First-principles data

At the ωB97X-D3(BJ) level, the transition state of the gas-phase protolysis Mo(OH)Cl4 + H2O → Mo(OH)2Cl3 + HCl (doublet path) shows a d(Mo–Cl) of the breaking bond of 2.77 angstrom, a breaking-bond Mo-Cl MBO of 0.45, a d(H–O) of the breaking bond of 1.40 angstrom, a breaking-bond H-O MBO of 0.25, a distance between the Mo and O atoms of the bond being made of 1.98 angstrom and a Mayer bond order of the forming Mo-O bond of 0.82. According to ωB97X-D3(BJ), MoH₂Cl₃ + BH₃ → MoH₃Cl₂ + BH₂Cl (gas-phase ligand exchange) has a distance between the Mo and Cl atoms of the reacting bond in the first reactant of 2.25 angstrom, a Mayer's bond order for the reacting molybdenum-chlorine bond in the first-listed reactant of 1.08, a Mo partial charge in the first reactant (Hirshfeld scheme) of 0.56 e, a second reactant's reacting B–H bond length of 1.20 angstrom, a Mayer bond order of the reacting B-H bond in the second reactant of 0.98 and a Hirshfeld partial charge on the B atom of the second reactant of 0.18 e. At the ωB97X-D3(BJ) level, the encounter complex for gas-phase conversion of Mo(CH₃)Cl₄ and Al(CH₃)₃ into Mo(CH₃)₂Cl₃ and Al(CH₃)₂Cl by ligand exchange (multiplicity = 2) shows a length of the Mo–Cl bond that is cleaved in the reaction of 2.34 angstrom, a Mo-Cl Mayer bond order (bond broken by the reaction) of 0.94, a length of the Al–C bond that is cleaved in the reaction of 1.97 angstrom, an Al-C Mayer bond order (bond broken by the reaction) of 1.04, a molybdenum–carbon distance for the bond that the reaction forms of 3.94 angstrom and a Mayer bond order for the molybdenum–carbon bond established in the course of the reaction of 0.00.